Computed values

r2SCAN+rVV10 run on m-Hf0.5Zr0.5O2 (-111) slab in vacuum (P21/c, 6 cation layers), Hf/Zr planar ordering, bare, 2 Lu_Hf and 1 V_O per 44 Å² cell, dopants in the central layers (remark: not checked against measurements) finished: Lu doping energy relative to bixbyite Lu2O3 as reactant and monoclinic HfO2 as product = 0.752 eV per Lu, absolute difference in vacuum-level step between the doped and undoped films = 0.02 eV
r2SCAN on r2SCAN+rVV10 geometries run on isolated TiO2(101) slab of 6 cation layers cleaved from bulk anatase (I41/amd), 2×1 cell, bare faces, 2 lutetium in place of titanium and 1 oxygen vacancy per 39 Å² cell, dopants in the middle layers (remark: not checked against measurements) finished: solution energy (taking up bixbyite Lu2O3 and giving off rutile TiO2) = 1.005 eV per Lu, absolute difference in vacuum-level step between the doped and undoped films = 0.51 eV
PBEsol on r2SCAN+rVV10 geometries run on unsupported 6-cation-layer ZrO2 (101) slab cleaved from the tetragonal P42/nmc phase, 3.6 × 3.6 × 5.2 Å cell setting, adsorbate-free, 2 Zr-site Lu dopant(s) and 1 vacant O site(s) per 45 Å² cell, dopants at mid-thickness (remark: not checked against measurements; the doped film is only metastable) finished: Lu doping energy relative to bixbyite Lu2O3 as reactant and monoclinic ZrO2 as product = -0.050 eV per Lu, absolute difference in vacuum-level step between the doped and undoped films = 0.01 eV